We ran HSE06 on calcium substituting for gallium next to zinc substituting for gallium (CaGa–ZnGa) in wurtzite GaN in P6₃mc, hexagonal (remark: the host may rearrange around Ca_Ga–Zn_Ga(+1)) and found that its net spin moment (charge +1) is 1 μB.
We ran HSE06 on Al on Hf's site next to Sr on Hf's site in HfO2 in Pca21 (remark: the host may rearrange around Al_Hf–Sr_Hf(-1)) and found that its net spin moment (charge -1) is 0 μB.
We ran HSE06 on aluminum substituting for silicon next to carbon on the silicon site (AlSi–CSi) in 3C-SiC in F-43m, cubic and found that its net spin moment (charge +1) is 0 μB, its net spin moment (charge 0) is 1 μB and its net spin moment (charge -1) is 0 μB.
We ran HSE06 on C on Al's site next to F on O's site in α-Al2O3 in R-3c (remark: C_Al–F_O(-4) can rearrange into a lower defect; C_Al–F_O(-4) has rearranged away from the named sites; C_Al–F_O(-4) may not be converged; C_Al–F_O can rearrange into a lower defect) and found that its net spin moment (charge -4) is 0 μB.
We ran HSE06 on Ga on Si's site next to Mg on Si's site in α-quartz SiO2 in P3221 (remark: Ga_Si–Mg_Si(-3) may not be converged) and found that its net spin moment (charge -3) is 0 μB.
When aluminum substituting for hafnium next to strontium substituting for hafnium (AlHf–SrHf) in HfZrO₄ in Pc, monoclinic (an ordered alloy) is calculated with HSE06, the net spin moment (charge -3) is 0 μB.
When lithium substituting for gallium next to tin substituting for gallium (LiGa–SnGa) in β-Ga₂O₃ in C2/m, monoclinic is calculated with HSE06 (remark: another spin is within 0.1 eV), the net spin moment (charge +2) is 3 μB.